- MoRuIrO6 in P3m1, +1% biaxial strain in the (0001) plane, other dimensions held: HSE06 density of electronic states g(E) within roughly 0.2 eV on either side of the Fermi level 0.163 states/eV per atom, spin polarization near E_F 23.97 %, largest atomic spin magnetic moment 1.412 μ_B, strain energy E_s 4.473 meV per atom, mean biaxial stress (tension positive) 7.300 GPa
- La2Au4ZnCd3 in C222: LDA (remark: doubtful: it includes the strain energy of another functional's geometry) ΔE_f -0.5 eV/atom
- HgAl2PbCl4 in C2/m, no. 12, at the lattice parameters of HgIn2PbCl4: GGA-PBEsol computed VBM–CBM gap 0.0 eV
- PNO in P32: HSE06+BSE binding energy of the lowest Q = 0 exciton 1.275 eV, photon energy of the first optically allowed exciton resonance 6.251 eV, index of refraction n at a wavelength of 589 nm accounting for electron-hole attraction 1.884
- LaZnSi in I-4m2, no. 119: GGA-PBEsol (remark: doubtful) product of resistivity and electron mean free path along the c direction 18.08 10⁻¹⁶ Ω m²
- Au3AgCu2 in P4/mmm, no. 123: LDA (remark: doubtful: it relaxed to a cell whose proportions differ from the given one's by over 8%) lowest optical-branch frequency at the BZ center (negative for an imaginary mode) 69.91 cm-1
- La2In2TeSe3 in Pm, no. 6: PET-OMAD-S (machine-learned potential) lowest optical-branch frequency at the BZ center (negative for an imaginary mode) 39.97 cm-1
- HgSnSe in Cmme, no. 67: r²SCAN unit cell dimension a 5.977 Å, lattice parameter b 6.045 Å, c 9.177 Å, mass per unit volume 7.978 g/cm³, average nearest-neighbor distance ⟨d_NN⟩ 2.828 Å, minimum first-shell distance around Hg 2.989 Å